| Crystal | Symmetry | Functional | Mean longitudinal polar phonon [meV] |
|---|---|---|---|
| Zn2P2Se6 | C2/m | r2SCAN+rVV10 and r2SCAN | 19 |
| MgSiP2 | Pna2_1 | r2SCAN | 55 |
| ordered In0.875Al0.125P | F-43m | r2SCAN+rVV10 and r2SCAN | 43 |
| InSb3S6 | P2_1/m | r2SCAN+rVV10 and r2SCAN | 24 |
| MgNa4Ge2Se6 | C2 | r2SCAN | 27 |
| Nb2Mg3O8 | C2/m | r2SCAN | 82 |
| ZrZnCa2S5 | Cmc2_1 | r2SCAN | 34 |
| CaB2C2 | I4/mcm | r2SCAN | 77 |
| AgLaBaSeS2 | Cmcm | r2SCAN+rVV10 and r2SCAN | 26 |
| Ag3PSe4 | Pmn2_1 | r2SCAN | 16 |
| ZrCu2SeS2 | C2/m | r2SCAN | 27 |
| half-Heusler RhHfAs | - | r2SCAN | 29 |